{"compound": "bare WC(0001), ending in W", "system": "ordered monolayer of the phosphonic acid C10H6F17O3P (R-PO(OH)2 → RPO3H* + ½ H2, R = 1H,1H,2H,2H-perfluorodecyl)", "method": "BEEF-vdW on rev-vdW-DF2 geometries", "remark": "not checked against measurements; a small difference, which magnifies errors", "grafting energy per additional molecule between grafting densities of 2.28 and 2.73 nm⁻² (negative = favourable) [eV]": -4.2, "grafting energy per additional molecule between grafting densities of 2.73 and 3.42 nm⁻² (negative = favourable) [eV]": -3.4}